Simulation summary

According to r2SCAN, cubic Pr₃Pt₃Sb₄ in I-43d has an electrons per atom (filled shells, Pr 5d) of 2.2, a band centre from the Fermi level (filled shells, Pr 5d) of -2.40 eV, an electrons per atom (filled shells, Pt 5d) of 9.0, a band centre from the Fermi level (filled shells, Pt 5d) of -3.26 eV, an electrons per atom (filled shells, Sb 5s) of 1.6 and a band centre from the Fermi level (filled shells, Sb 5s) of -9.35 eV.
At the r2SCAN level, hexagonal WCo₇ in P-6m2 shows a states at the Fermi level of 0.96 per eV per atom.
At the r2SCAN level, Mg2ZnInGa in P21/m shows a nearest neighbours (Zn–Ga) of 2.56 Å, a nearest neighbours (Zn–In) of 2.72 Å and a nearest neighbours (Mg–Zn) of 2.82 Å.
At the r2SCAN level, rhombohedral La₄Rh₃ in R-3m shows a mean interband ε2 from 800 to 2500 nm of 34.
At the r2SCAN level, cubic Zr₂Ru₆C in Fm-3m shows an absorption of a small sphere in water (400 to 700 nm) of 8.3 μm²/μm³ and an absorption of a small sphere in water (700 to 1350 nm) of 6.0 μm²/μm³.
At the r2SCAN level, tetragonal Sr₂Pt₄Ga₃Ge in P-4m2 shows a states at the Fermi level of 0.46 per eV per atom.
At the HSE06 level, rhombohedral MgMn₄O₈ in R-3m shows a sizes of the largest moments within atomic spheres (Mn) of 4.29 μB.
According to r2SCAN, CaPtSn3 in I4mm has an interband ε2 (0.5 eV) of 51, an interband ε2 (0.75 eV) of 54, an interband ε2 (1 eV) of 41, an interband ε2 (1.25 eV) of 28, an interband ε2 (1.5 eV) of 22 and an interband ε2 (2 eV) of 25.